1. Ru2ZrGe [P4/mmm]: DFT (r2SCAN) ΔEf -0.6 eV/atom
2. Pb3Se2Te [P21/m]: WC (remark: doubtful: it includes the strain energy of another functional's geometry) ΔEf -0.5 eV/atom
3. ZrPdGa [P-6m2]: DFT-PBEsol ΔEf -0.8 eV/atom
4. MgIn2Se2Te2 [C2]: AM05 ΔEf -0.6 eV/atom
5. NbWS2Se2 [P-6m2]: RPA@r²SCAN ΔEf -0.9 eV/atom
6. La2SiO5 [I41/amd]: mBEEF ΔEf -3.4 eV/atom
7. CdGeN2 [I-42d]: vdW-DF3-opt1 ΔEf -0.1 eV/atom
8. In3Pd3Pt3ScZr2 [Imm2]: DFT (r2SCAN) ΔEf -0.9 eV/atom
9. AlRu3Nb2 [Cmmm]: SevenNet-l3i5 (machine-learned potential) (remark: doubtful: it relaxed to a cell whose proportions differ from the given one's by over 8%) ΔEf -0.4 eV/atom
10. Bi2KCsO4 [C2]: optB86b-vdW (remark: doubtful: it includes the strain energy of another functional's geometry) ΔEf -1.5 eV/atom
11. SrCu4P2 [R-3m]: r²SCAN+SOC ΔEf -0.5 eV/atom
12. CoRu2Ta [P4/mmm]: hybrid DFT (HSE06) (remark: doubtful: it includes the strain energy of another functional's geometry) ΔEf -0.1 eV/atom
13. Al2GaInO6 [R-3]: DFT (LDA) (remark: doubtful: it includes the strain energy of another functional's geometry) ΔEf -2.5 eV/atom
14. Pt3AlLa4Ge4 [C2]: DFT-PBEsol ΔEf -1.0 eV/atom
15. PtBa2Se [R-3m]: PET-OMat-S+D3(BJ) (machine-learned potential) ΔEf -1.3 eV/atom
16. Pd2B [Pnnm]: hybrid DFT (HSE06) ΔEf -0.4 eV/atom
17. LuFrTe2 [P63/mmc]: PET-MAD-S 1.6+D3(BJ) (machine-learned potential) ΔEf -1.5 eV/atom
18. Hg7PbSSe7 [P3m1]: GAM ΔEf -0.1 eV/atom
19. SrMg2O3 [P-3m1]: DFT-PBEsol ΔEf -2.6 eV/atom
20. AlMg2In3Y3La3 [Imm2]: hybrid DFT (HSE06) ΔEf -0.5 eV/atom
21. SrLi2SiO4 [I-42m]: DFT (r2SCAN) ΔEf -2.9 eV/atom
22. Pt2LaMg2 [I4/mmm]: DFT-PBEsol ΔEf -0.8 eV/atom
23. NbTlNa2O4 [I-42m]: r²SCAN+D3(BJ) ΔEf -2.2 eV/atom
24. Pt3TiS3Se5 [Pm]: HSE06+D3(BJ) ΔEf -0.7 eV/atom
25. AlPd5 [P4/mmm]: DFT (r2SCAN) ΔEf -0.4 eV/atom
26. Cs4TeHI [I4mm]: PBEsol+D3(BJ) ΔEf -1.1 eV/atom
27. Hf3MgAs4 [Pm-3m]: hybrid DFT (HSE06) ΔEf -1.0 eV/atom
28. Al2AuNb [P4/mmm]: rMS-RPBEl ΔEf -0.5 eV/atom
29. CuPd5 [P4/mmm]: hybrid DFT (HSE06) ΔEf -0.1 eV/atom
30. ZrTaGaC [P-3m1]: rev-vdW-DF2 (remark: doubtful: it includes the strain energy of another functional's geometry) ΔEf -0.7 eV/atom
31. AlCuPt2 [Pmmm]: DFT (r2SCAN) ΔEf -0.7 eV/atom
32. SnGe2Te6 [C2/c]: AM05 ΔEf 0.0 eV/atom